First-principles data

(111) surface of BaF₂, ligand transfer F* + Hacac → acac* + HF, which hands acac to a top Ba atom (originally bonded to 7 F), 1.48 nm² cell
functional: transition-state theory on r2SCAN+rVV10
remark: this method missed its lab check on barriers; a lower path may exist; the products lie above the transition state
log10 of the rate of crossing the barrier in s⁻¹ (from the gas at 1 Torr, per free site, 150 °C): 0.9
log10 of the rate of crossing the barrier in s⁻¹ (from the gas at 1 Torr, per free site, 250 °C): 0.9
log10 of the rate of crossing the barrier in s⁻¹ (from the gas at 1 Torr, per free site, 350 °C): 1.0
log10 of the rate constant of crossing the barrier in s⁻¹ (from the adsorbed state, 150 °C): 4.4
log10 of the rate constant of crossing the barrier in s⁻¹ (from the adsorbed state, 250 °C): 6.2
log10 of the rate constant of crossing the barrier in s⁻¹ (from the adsorbed state, 350 °C): 7.4

bare Ge(100)-p(2×2), buckled-dimer reconstruction, reaction H2O → OH* + H* (dissociative adsorption), 1.28 nm² cell
functional: transition-state theory on RPBE//r2SCAN+rVV10
remark: r2SCAN+rVV10 missed its lab check on barriers
log10 of the rate of crossing the barrier in s⁻¹ (from the gas at 1 Torr, per free site, 100 °C): -5.9
log10 of the rate of crossing the barrier in s⁻¹ (from the gas at 1 Torr, per free site, 200 °C): -4.3
log10 of the rate of crossing the barrier in s⁻¹ (from the gas at 1 Torr, per free site, 300 °C): -3.2
log10 of the rate of crossing the barrier in s⁻¹ (from the gas at 1 Torr, per free site, 400 °C): -2.4

MgO (100) surface, no adsorbates, ligand transfer O* + CF4 → O-CF3* + F*, which hands F to a top Mg atom (originally bonded to 5 O), 1.41 nm² cell
functional: transition-state theory on HSE06-D3(BJ)//r2SCAN+rVV10
remark: not checked against measurements
log10 of the rate of crossing the barrier in s⁻¹ (from the gas at 1 Torr, per free site, 150 °C): -26.7
log10 of the rate of crossing the barrier in s⁻¹ (from the gas at 1 Torr, per free site, 250 °C): -21.3
log10 of the rate of crossing the barrier in s⁻¹ (from the gas at 1 Torr, per free site, 350 °C): -17.5
log10 of the rate constant of crossing the barrier in s⁻¹ (from the adsorbed state, 150 °C): -18.9
log10 of the rate constant of crossing the barrier in s⁻¹ (from the adsorbed state, 250 °C): -13.1
log10 of the rate constant of crossing the barrier in s⁻¹ (from the adsorbed state, 350 °C): -9.1

α-cristobalite SiO2(101) with 4.9 single silanols per nm², reaction Fe(CO)5 → Fe(CO)4* + CO (neutral ligand's displacement), 1.63 nm² cell
functional: transition-state theory on HSE06-D3(BJ)//r2SCAN+rVV10
remark: not checked against measurements
log10 of the rate of crossing the barrier in s⁻¹ (from the gas at 1 Torr, per free site, 100 °C): -13.1
log10 of the rate of crossing the barrier in s⁻¹ (from the gas at 1 Torr, per free site, 200 °C): -10.0
log10 of the rate of crossing the barrier in s⁻¹ (from the gas at 1 Torr, per free site, 300 °C): -8.0
log10 of the rate of crossing the barrier in s⁻¹ (from the gas at 1 Torr, per free site, 400 °C): -6.5
log10 of the rate constant of crossing the barrier in s⁻¹ (from the adsorbed state, 100 °C): -8.2
log10 of the rate constant of crossing the barrier in s⁻¹ (from the adsorbed state, 200 °C): -3.6

Si(100)-2×1 fully terminated by H–Si–Si–H dimers, reaction Si-H* + PCl3 → Si-PCl2* + HCl (ligand exchange on a hydrogen-ended surface), 1.18 nm² cell
functional: transition-state theory on RPBE//r2SCAN+rVV10
remark: not checked against measurements; a lower path may exist
log10 of the rate of crossing the barrier in s⁻¹ (from the gas at 1 Torr, per free site, 100 °C): -27.6
log10 of the rate of crossing the barrier in s⁻¹ (from the gas at 1 Torr, per free site, 200 °C): -21.4
log10 of the rate of crossing the barrier in s⁻¹ (from the gas at 1 Torr, per free site, 300 °C): -17.3
log10 of the rate of crossing the barrier in s⁻¹ (from the gas at 1 Torr, per free site, 400 °C): -14.4

surface-fluorinated monoclinic HfO₂(-111) (F coverage: 18.3 atoms/nm²), ligand transfer F* + SiHCl(CH3)2 → H* + SiFCl(CH3)2, which hands H to a top Hf atom (originally bonded to 5 F and 3 O), 1.31 nm² cell
functional: transition-state theory on HSE06-D3(BJ)//r2SCAN+rVV10
remark: r2SCAN+rVV10 missed its lab check on barriers; the products lie above the transition state; the starting site has a lower form; the surface is metastable, as it has a lower form
log10 of the rate of crossing the barrier in s⁻¹ (from the gas at 1 Torr, per free site, 150 °C): -5.8
log10 of the rate of crossing the barrier in s⁻¹ (from the gas at 1 Torr, per free site, 250 °C): -4.8
log10 of the rate of crossing the barrier in s⁻¹ (from the gas at 1 Torr, per free site, 350 °C): -4.1
log10 of the rate constant of crossing the barrier in s⁻¹ (from the adsorbed state, 150 °C): -1.8
log10 of the rate constant of crossing the barrier in s⁻¹ (from the adsorbed state, 250 °C): 0.8
log10 of the rate constant of crossing the barrier in s⁻¹ (from the adsorbed state, 350 °C): 2.5

NiO (100) surface, no adsorbates, etch step SF6(g) → 2 F (each on 1 Ni) + SF4 (on 1 Ni), where the SF4 is held only through its F, with no bond from its S to the surface (SF6 breaking its S-F bond), 1.38 nm² cell
functional: transition-state theory on RPBE//r2SCAN+rVV10
remark: not checked against measurements; a barrierless path may exist; a spin crossing wasn't calculated; a structure isn't fully relaxed; its electronic state is in doubt; no Hubbard U
log10 of the rate of crossing the barrier in s⁻¹ (from the gas at 1 Torr, per free site, 25 °C): -3.2
log10 of the rate of crossing the barrier in s⁻¹ (from the gas at 1 Torr, per free site, 250 °C): -0.1
log10 of the rate of crossing the barrier in s⁻¹ (from the gas at 1 Torr, per free site, 600 °C): 1.9

H/InN(000-1), reaction Ga(CH3)3(g) + H* → Ga(CH3)2* + CH4(g) (exchange with a surface group; the molecule's C atom bonds to the surface group's H atom, and the rest of the molecule stays on the surface) at a surface N atom, H on three top atoms in four, 1.30 nm² cell
functional: transition-state theory on rev-vdW-DF2//r2SCAN+rVV10
remark: not checked against measurements
log10 of the rate of crossing the barrier in s⁻¹ (from the gas at 1 Torr, per free site, 400 °C): 0.8
log10 of the rate of crossing the barrier in s⁻¹ (from the gas at 1 Torr, per free site, 550 °C): 0.6
log10 of the rate of crossing the barrier in s⁻¹ (from the gas at 1 Torr, per free site, 700 °C): 0.6
log10 of the rate constant of crossing the barrier in s⁻¹ (from the adsorbed state, 400 °C): 3.7
log10 of the rate constant of crossing the barrier in s⁻¹ (from the adsorbed state, 550 °C): 5.5
log10 of the rate constant of crossing the barrier in s⁻¹ (from the adsorbed state, 700 °C): 6.8

clean rutile GeO₂(110) surface, etch step CHF3(g) → CHF2 (on 1 O) + F (on 1 Ge) (CHF3 breaking its C-F bond), 1.07 nm² cell
functional: transition-state theory on HSE06-D3(BJ)//r2SCAN+rVV10
remark: not checked against measurements; a lower path may exist; sensitive to the slab's thickness
log10 of the rate of crossing the barrier in s⁻¹ (from the gas at 1 Torr, per free site, 25 °C): -12.8
log10 of the rate of crossing the barrier in s⁻¹ (from the gas at 1 Torr, per free site, 250 °C): -6.9
log10 of the rate of crossing the barrier in s⁻¹ (from the gas at 1 Torr, per free site, 600 °C): -3.5
log10 of the rate constant of crossing the barrier in s⁻¹ (from the adsorbed state, 25 °C): -9.2
log10 of the rate constant of crossing the barrier in s⁻¹ (from the adsorbed state, 250 °C): -0.1
log10 of the rate constant of crossing the barrier in s⁻¹ (from the adsorbed state, 600 °C): 4.8

amorphous HfF₄ (a-HfF₄), ligand transfer F* + BBr3 → Br* + BFBr2, which hands Br to a top Hf atom (originally bonded to 6 F), 1.39 nm² cell
functional: transition-state theory on RPBE//r2SCAN+rVV10
remark: r2SCAN+rVV10 missed its lab check on barriers; one site of one small amorphous model
log10 of the rate of crossing the barrier in s⁻¹ (from the gas at 1 Torr, per free site, 150 °C): -8.1
log10 of the rate of crossing the barrier in s⁻¹ (from the gas at 1 Torr, per free site, 250 °C): -6.5
log10 of the rate of crossing the barrier in s⁻¹ (from the gas at 1 Torr, per free site, 350 °C): -5.4

bare InAs(001)-β2(2×4), reaction H2O(g) → OH* + H* (dissociative adsorption; OH goes to the In atom and H to the As atom) at a threefold atom at the trench's edge and the dimer atom that it bears (bare In and bare As), 2.96 nm² cell
functional: transition-state theory on HSE06-D3(BJ)//r2SCAN+rVV10
remark: r2SCAN+rVV10 missed its lab check on barriers
log10 of the rate of crossing the barrier in s⁻¹ (from the gas at 1 Torr, per free site, 400 °C): -1.9
log10 of the rate of crossing the barrier in s⁻¹ (from the gas at 1 Torr, per free site, 550 °C): -1.0
log10 of the rate of crossing the barrier in s⁻¹ (from the gas at 1 Torr, per free site, 700 °C): -0.3
log10 of the rate constant of crossing the barrier in s⁻¹ (from the adsorbed state, 400 °C): 2.9
log10 of the rate constant of crossing the barrier in s⁻¹ (from the adsorbed state, 550 °C): 4.7
log10 of the rate constant of crossing the barrier in s⁻¹ (from the adsorbed state, 700 °C): 6.0

β-Si₃N₄(0001) with NH₂ at 6.0 × 10¹⁴ cm⁻² and NH at 6.0 × 10¹⁴ cm⁻², reaction N-H* + AlHMe2 → N-AlMe2* + H2 (first ligand exchange), 1.50 nm² cell
functional: transition-state theory on RPBE//r2SCAN+rVV10
remark: r2SCAN+rVV10 missed its lab check on barriers
log10 of the rate of crossing the barrier in s⁻¹ (from the gas at 1 Torr, per free site, 300 °C): -5.7
log10 of the rate of crossing the barrier in s⁻¹ (from the gas at 1 Torr, per free site, 400 °C): -5.0
log10 of the rate constant of crossing the barrier in s⁻¹ (from the adsorbed state, 100 °C): -4.3
log10 of the rate constant of crossing the barrier in s⁻¹ (from the adsorbed state, 200 °C): -0.7
log10 of the rate constant of crossing the barrier in s⁻¹ (from the adsorbed state, 300 °C): 1.7
log10 of the rate constant of crossing the barrier in s⁻¹ (from the adsorbed state, 400 °C): 3.3

α-AlF₃(01-12) with a single AlF₃ ad-unit, ligand transfer F* + CCl4 → Cl* + CFCl3, which hands Cl to the added Al atom (originally bonded to 5 F), 1.92 nm² cell
functional: transition-state theory on r2SCAN+rVV10
remark: this method missed its lab check on barriers; a higher saddle may lie on the way; the barrier may be largely the molecule's release from another site; the products lie above the transition state
log10 of the rate of crossing the barrier in s⁻¹ (from the gas at 1 Torr, per free site, 150 °C): -5.6
log10 of the rate of crossing the barrier in s⁻¹ (from the gas at 1 Torr, per free site, 250 °C): -4.1
log10 of the rate of crossing the barrier in s⁻¹ (from the gas at 1 Torr, per free site, 350 °C): -3.0
log10 of the rate constant of crossing the barrier in s⁻¹ (from the adsorbed state, 150 °C): -2.2
log10 of the rate constant of crossing the barrier in s⁻¹ (from the adsorbed state, 250 °C): 0.8
log10 of the rate constant of crossing the barrier in s⁻¹ (from the adsorbed state, 350 °C): 2.8

clean InP(001)-2×4 with mixed dimers, reaction As(CH3)3(g) → As(CH3)2* + CH3* (dissociative adsorption; As(CH3)2 goes to the P atom and CH3 to the In atom) at the two atoms of one dimer (bare In and bare P), 2.77 nm² cell
functional: transition-state theory on RPBE//r2SCAN+rVV10
remark: r2SCAN+rVV10 missed its lab check on barriers
log10 of the rate of crossing the barrier in s⁻¹ (from the gas at 1 Torr, per free site, 400 °C): -11.8
log10 of the rate of crossing the barrier in s⁻¹ (from the gas at 1 Torr, per free site, 550 °C): -9.2
log10 of the rate of crossing the barrier in s⁻¹ (from the gas at 1 Torr, per free site, 700 °C): -7.4
log10 of the rate constant of crossing the barrier in s⁻¹ (from the adsorbed state, 400 °C): -2.8
log10 of the rate constant of crossing the barrier in s⁻¹ (from the adsorbed state, 550 °C): 0.0
log10 of the rate constant of crossing the barrier in s⁻¹ (from the adsorbed state, 700 °C): 2.0

Cl-terminated Si₀.₅Ge₀.₅(100)-(2×1) with one Cl per dimer atom, etch step (*Ge)2GeCl2 + HCl(g) → (*Ge)GeCl3 + *GeH (HCl breaking the Ge-Ge back bond; once the site has reacted with 1 HCl), at the Ge that starts bonded to Cl at 2.17, Cl at 2.18, Ge at 2.45 and Ge at 2.46 Å, whose 2.46 Å bond breaks, 1.22 nm² cell
functional: transition-state theory on HSE06-D3(BJ)//r2SCAN+rVV10
remark: r2SCAN+rVV10 missed its lab check on barriers; includes the strain of a crowded layer; one random arrangement of the alloy
log10 of the rate of crossing the barrier in s⁻¹ (from the gas at 1 Torr, per free site, 25 °C): -23.5
log10 of the rate of crossing the barrier in s⁻¹ (from the gas at 1 Torr, per free site, 250 °C): -12.3
log10 of the rate of crossing the barrier in s⁻¹ (from the gas at 1 Torr, per free site, 600 °C): -6.1
log10 of the rate constant of crossing the barrier in s⁻¹ (from the adsorbed state, 25 °C): -18.0
log10 of the rate constant of crossing the barrier in s⁻¹ (from the adsorbed state, 250 °C): -5.5

Ti-terminated TiN(111) surface, free of adsorbates, etch step CF4(g) → CF3 (on 3 Ti) + F (on 3 Ti) (CF4 breaking its C-F bond), 0.93 nm² cell
functional: transition-state theory on rev-vdW-DF2//r2SCAN+rVV10
remark: not checked against measurements; r2SCAN+rVV10's magnetism here may be an artefact
log10 of the rate of crossing the barrier in s⁻¹ (from the gas at 1 Torr, per free site, 25 °C): -4.0
log10 of the rate of crossing the barrier in s⁻¹ (from the gas at 1 Torr, per free site, 250 °C): -0.8
log10 of the rate of crossing the barrier in s⁻¹ (from the gas at 1 Torr, per free site, 600 °C): 1.1

otherwise H-passivated C(111) diamond surface, reaction H(g) + SiH2Cl* → SiH2* + HCl(g) (abstraction by a radical) at a surface C atom, a neighbouring C bears H, 0.88 nm² cell
functional: transition-state theory on ωB97M-V//r2SCAN+rVV10 with a CCSD(T) cluster correction
remark: r2SCAN+rVV10 missed its lab check on barriers
log10 of the rate of crossing the barrier in s⁻¹ (from the gas at 1 Torr, per free site, 700 °C): 1.9
log10 of the rate of crossing the barrier in s⁻¹ (from the gas at 1 Torr, per free site, 900 °C): 2.5
log10 of the rate of crossing the barrier in s⁻¹ (from the gas at 1 Torr, per free site, 1100 °C): 3.0

Ge(001)-(2×1)-H surface, reaction SnCl4(g) + H* → SnCl3* + HCl(g) (exchange with a surface group; the two bonds swap partners) at a surface Sn atom next to Ge, 2.56 nm² cell
functional: transition-state theory on HSE06-D3(BJ)//r2SCAN+rVV10 with a ωB97M-V cluster correction
remark: not checked against measurements
log10 of the rate of crossing the barrier in s⁻¹ (from the gas at 1 Torr, per free site, 300 °C): -6.3
log10 of the rate of crossing the barrier in s⁻¹ (from the gas at 1 Torr, per free site, 400 °C): -5.0
log10 of the rate of crossing the barrier in s⁻¹ (from the gas at 1 Torr, per free site, 500 °C): -4.0
log10 of the rate constant of crossing the barrier in s⁻¹ (from the adsorbed state, 300 °C): 0.3
log10 of the rate constant of crossing the barrier in s⁻¹ (from the adsorbed state, 400 °C): 2.3
log10 of the rate constant of crossing the barrier in s⁻¹ (from the adsorbed state, 500 °C): 3.7

(0001) surface of LaF₃, ligand transfer F* + B(CH3)3 → CH3* + BF(CH3)2, which hands CH3 to a top La atom (originally bonded to 9 F), 1.33 nm² cell
functional: transition-state theory on HSE06-D3(BJ)//r2SCAN+rVV10
remark: r2SCAN+rVV10 missed its lab check on barriers; a higher saddle may lie on the way; a lower path may exist; the barrier may be largely the molecule's release from another site; the products lie above the transition state; the saddle covers only a later part of the step
log10 of the rate of crossing the barrier in s⁻¹ (from the gas at 1 Torr, per free site, 150 °C): -14.8
log10 of the rate of crossing the barrier in s⁻¹ (from the gas at 1 Torr, per free site, 250 °C): -11.9
log10 of the rate of crossing the barrier in s⁻¹ (from the gas at 1 Torr, per free site, 350 °C): -9.8
log10 of the rate constant of crossing the barrier in s⁻¹ (from the adsorbed state, 150 °C): -9.3
log10 of the rate constant of crossing the barrier in s⁻¹ (from the adsorbed state, 250 °C): -4.9
log10 of the rate constant of crossing the barrier in s⁻¹ (from the adsorbed state, 350 °C): -1.9

bare Nb(110) surface, etch step CF4(g) → CF (on 3 Nb) + 3 F (each on 3 Nb) (CF4 breaking its C-F bond), 1.23 nm² cell
functional: transition-state theory on rev-vdW-DF2//r2SCAN+rVV10
remark: not checked against measurements
log10 of the rate of crossing the barrier in s⁻¹ (from the gas at 1 Torr, per free site, 25 °C): -9.2
log10 of the rate of crossing the barrier in s⁻¹ (from the gas at 1 Torr, per free site, 250 °C): -3.7
log10 of the rate of crossing the barrier in s⁻¹ (from the gas at 1 Torr, per free site, 600 °C): -0.6
log10 of the rate constant of crossing the barrier in s⁻¹ (from the adsorbed state, 25 °C): -0.8

OH-on-Al, H-on-N terminated AlN(10-10) at one adsorbate per top atom, etch step *NH + HF(g) → F (on 1 Al) + *NH-H (HF splitting its H-F bond), 0.93 nm² cell
functional: transition-state theory on rev-vdW-DF2//r2SCAN+rVV10
remark: not checked against measurements; the surface is metastable, as it has a lower form
log10 of the rate of crossing the barrier in s⁻¹ (from the gas at 1 Torr, per free site, 250 °C): -8.3
log10 of the rate of crossing the barrier in s⁻¹ (from the gas at 1 Torr, per free site, 600 °C): -4.1
log10 of the rate constant of crossing the barrier in s⁻¹ (from the adsorbed state, 25 °C): -17.3
log10 of the rate constant of crossing the barrier in s⁻¹ (from the adsorbed state, 250 °C): -4.7
log10 of the rate constant of crossing the barrier in s⁻¹ (from the adsorbed state, 600 °C): 2.1

bare bixbyite Y2O3(111), etch step *Y + *OH + HF(g) → *Y-F + H2O(g) (HF turning OH into H2O; once the site has reacted with 1 HF), 1.94 nm² cell
functional: transition-state theory on rev-vdW-DF2//r2SCAN+rVV10
remark: not checked against measurements; a higher saddle may lie on the way; the barrier may be largely the molecule's release from another site
log10 of the rate of crossing the barrier in s⁻¹ (from the gas at 1 Torr, per free site, 600 °C): 3.1
log10 of the rate constant of crossing the barrier in s⁻¹ (from the adsorbed state, 25 °C): -4.4
log10 of the rate constant of crossing the barrier in s⁻¹ (from the adsorbed state, 250 °C): 3.2
log10 of the rate constant of crossing the barrier in s⁻¹ (from the adsorbed state, 600 °C): 7.2

bare monoclinic WO3(001), reaction H2 → H* + H* (dissociative adsorption), 1.08 nm² cell
functional: transition-state theory on HSE06-D3(BJ)//r2SCAN+rVV10
remark: r2SCAN+rVV10 missed its lab check on barriers
log10 of the rate of crossing the barrier in s⁻¹ (from the gas at 1 Torr, per free site, 100 °C): -10.8
log10 of the rate of crossing the barrier in s⁻¹ (from the gas at 1 Torr, per free site, 200 °C): -7.9
log10 of the rate of crossing the barrier in s⁻¹ (from the gas at 1 Torr, per free site, 300 °C): -6.0
log10 of the rate of crossing the barrier in s⁻¹ (from the gas at 1 Torr, per free site, 400 °C): -4.7

non-crystalline Si₂N₂O with functional groups at areal densities of 1.7 nm⁻² (NH₂), 3.4 nm⁻² (OH) and 3.4 nm⁻² (NH), etch step (*O)SiF3 + HCl(g) → *OH + SiClF3(g) (HCl breaking the last Si-O back bond; once the site has reacted with 2 HF; the site also has a dative bond to *NH2), at the Si that starts bonded to F at 1.64, F at 1.64, F at 1.67, N at 1.75 and O at 1.77 Å, whose 1.77 Å bond breaks, 1.18 nm² cell
functional: transition-state theory on rev-vdW-DF2//r2SCAN+rVV10
remark: r2SCAN+rVV10 missed its lab check on barriers; a higher saddle may lie on the way; its edge-sharing tetrahedra may be unusually reactive; one patch of a glass that a learned potential made; one site of one small amorphous model; the reference surface relaxed to a lower form; the surface is metastable, as it has a lower form
log10 of the rate of crossing the barrier in s⁻¹ (from the gas at 1 Torr, per free site, 25 °C): -33.5
log10 of the rate of crossing the barrier in s⁻¹ (from the gas at 1 Torr, per free site, 250 °C): -18.2
log10 of the rate of crossing the barrier in s⁻¹ (from the gas at 1 Torr, per free site, 600 °C): -9.9